Computed values

## a Si vacancy with added 4 H near the interface of nitrided SiO2 on 4H-SiC(11-20), 2.2 Å into the 4H-SiC from interface 1
HISS results
remark: one site in one model; a nearby site is lower; a lower state of another sort isn't counted; not checked against measurements
binding energy (positive if bound) relative to 4 free H atoms (Fermi level at the CBM of 4H-SiC): 13.99 eV